DFT results

WSn4S8Se2 [P3m1] | r2SCAN+rVV10 | electronic density of states near the Fermi level (within about 0.4 eV) 0.143 states/eV per atom
C12H16Cl2AuN4O2 [P-1], at a pressure of 2 GPa | optB88-vdW (remark: doubtful: the average over energy may be far from the value at the Fermi level itself, and can even change the other way) | electronic density of states near the Fermi level (within about 0.4 eV) 0.073 states/eV per atom
ordered TaSnS3.5Se0.5 [P3m1] | rVV10 | electronic density of states near the Fermi level (within about 0.4 eV) 0.349 states/eV per atom | isotropic shear modulus μ (Hill approximation) 24.04 GPa | Hill-averaged Young's modulus 60.39 GPa | elastic stiffness c11 129.5 GPa | elastic stiffness c12 36.10 GPa | elastic stiffness c13 14.84 GPa
ordered Hf0.75Ti0.25P [P-3m1] | r2SCAN | electronic density of states near the Fermi level (within about 0.4 eV) 0.307 states/eV per atom | total-energy difference E − E(ordered P3m1) 2.678 meV per atom
ordered PtSe1.6Te0.4 [P3m1] | LDA | electronic density of states near the Fermi level (within about 0.4 eV) 0.322 states/eV per atom
BaAg2 [Cmmm] | r2SCAN | electronic density of states near the Fermi level (within about 0.4 eV) 0.424 states/eV per atom | isotropic shear modulus μ (Hill approximation) 16.52 GPa | Hill-averaged Young's modulus 43.11 GPa | Poisson's ratio (Voigt–Reuss–Hill average) 0.305 | polycrystalline longitudinal sound velocity 2.991 km s⁻¹ | shear sound speed (polycrystalline) 1.586 km s⁻¹
Y2LuZn6Al6 [Fmmm] | PBEsol | electronic density of states near the Fermi level (within about 0.4 eV) 0.271 states/eV per atom | isotropic shear modulus μ (Hill approximation) 56.17 GPa | Hill-averaged Young's modulus 139.5 GPa | Poisson's ratio (Voigt–Reuss–Hill average) 0.242 | polycrystalline longitudinal sound velocity 5.389 km s⁻¹ | shear sound speed (polycrystalline) 3.144 km s⁻¹
ordered Hf0.75Zr0.25Sb0.5As0.5 [P-3m1], -1.5% (10-10) biaxial strain | r2SCAN (remark: doubtful: the average over energy may be far from the value at the Fermi level itself, and can even change the other way) | electronic density of states near the Fermi level (within about 0.4 eV) 0.272 states/eV per atom
Fe5Pt6Ni [Cmmm] | WC | electronic density of states near the Fermi level (within about 0.4 eV) 0.871 states/eV per atom | spin polarisation in the vicinity of the Fermi level -45.33 % | largest local spin magnetic moment μ_spin 3.098 μ_B
Ta3Pt2Ni [P21/m] | TM | electronic density of states near the Fermi level (within about 0.4 eV) 0.827 states/eV per atom
ordered WPbS2.5Se1.5 [P3m1] | EV93 | electronic density of states near the Fermi level (within about 0.4 eV) 0.417 states/eV per atom
Ta6VFe [Fmmm] | PBEsol | electronic density of states near the Fermi level (within about 0.4 eV) 1.034 states/eV per atom